{"compound": "V5IrSi2", "space_group": "P-4m2, tetragonal", "method": "TM", "electronic DOS in a window of about ±0.2 eV centered on the Fermi energy [states/eV per atom]": 0.651}
{"compound": "SmTi2AlN", "space_group": "P4/mmm, tetragonal", "system": "under an applied pressure of 4.5 GPa", "method": "PBEsol", "electronic DOS in a window of about ±0.2 eV centered on the Fermi energy [states/eV per atom]": 1.783, "spin polarization near the Fermi level [%]": 58.01, "largest atomic spin magnetic moment [μ_B]": 5.252}
{"compound": "V4Ni3", "space_group": "P6/mmm", "method": "LDA", "electronic DOS in a window of about ±0.2 eV centered on the Fermi energy [states/eV per atom]": 1.019}
{"compound": "Sn2GePb", "space_group": "P-6m2, hexagonal", "system": "biaxially strained by +0.8% in the (10-10) plane", "method": "r2SCAN", "electronic DOS in a window of about ±0.2 eV centered on the Fermi energy [states/eV per atom]": 0.143, "E_strained − E_unstrained [meV per atom]": 0.889, "mean in-plane stress (negative in compression) [GPa]": 0.614}